Q: What does r²SCAN give for an O atom (bonded to 2 In and 2 Zn; 3.24 Å from the defect) at interstitial H (charge -1; as H on metal; nearest metals Zn at 1.7 Å, Ga at 1.9 Å, In at 3.0 Å, In at 3.3 Å and Zn at 3.4 Å) in glassy InGaZnO4 (remark: not checked against measurements; a learned potential made the glass; usually not the lowest form at this charge; without the cell's charged background, about 0.2 eV higher per unit of positive charge; with the core hole its sign may differ)?
A: The initial-state O 1s binding-energy shift (relative to its element's mean in the defect-free film) is -0.27 eV and the initial-state O 1s binding-energy shift (relative to the same atom without the defect) is -0.19 eV.